According to r2SCAN, a neutral Si vacancy in Mg2LaSi2 (P4/mmm) (40-atom cell, from the pure elements) has a formation enthalpy of 1.39 eV.
At the optB86b-vdW level, a neutral vacancy on the iron sublattice in Ti4FeZn (P4/mmm) (24-atom supercell, elemental reference states) (remark: doubtful: it includes the strain energy of another functional's geometry) shows a formation enthalpy of 1.78 eV.
According to HSE06, a neutral vacancy on the scandium sublattice in LaScGa6 (P4/mmm) (32-atom supercell, elemental reference states) (remark: doubtful: it includes the strain energy of another functional's geometry) has a formation enthalpy of 2.58 eV.
According to LDA, a neutral vacancy on the tellurium sublattice (site 2 of 5) in Mg4CdTe5 (R3m) (30-atom supercell, elemental reference states) (remark: doubtful: it includes the strain energy of another functional's geometry) has a formation enthalpy of 3.86 eV.
According to LDA, a neutral vacancy on the indium sublattice in Ni4CuIn (F-43m) (24-atom supercell, elemental reference states) (remark: not the ground state; doubtful: it includes the strain energy of another functional's geometry) has a formation enthalpy of 3.38 eV.
According to PBEsol, a neutral vacancy on the boron sublattice (site 2 of 2) in CaCr2B6 (Immm) (27-atom supercell, elemental reference states) has a formation enthalpy of 2.88 eV.
According to HSE06, a neutral vacancy on the zirconium sublattice (site 2 of 3) in Zr3Nb2CN4 (Cm) (30-atom supercell, elemental reference states) (remark: doubtful: it includes the strain energy of another functional's geometry) has a formation enthalpy of 2.19 eV.
According to HSE06, neutral nitrogen in an interstitial position in Ba3ScHf2O9 (P-3m1) (30-atom supercell, elemental reference states) (remark: doubtful: it includes the strain energy of another functional's geometry) has a formation enthalpy of 0.86 eV.